Crystal	Symmetry	Case	Functional	Remark	Surface energy [J/m2]
Ti5TaRu6(001) surface	Immm, No. 71	19.5 Å thick	HSE	doubtful: it includes the strain energy of another functional's geometry	2.83
AgCu7(110) surface	P4/mmm, No. 123	5.5 Å thick	GGA-PBEsol	-	1.62
Mg2Cd2S3Te(11-20) surface	P3m1, No. 156	6.3 Å thick	vdW-DF2	doubtful: it includes the strain energy of another functional's geometry	0.39
Ca4ZnAl(110) surface	P4/mmm, No. 123	13.0 Å thick	HSE	doubtful: it includes the strain energy of another functional's geometry	0.59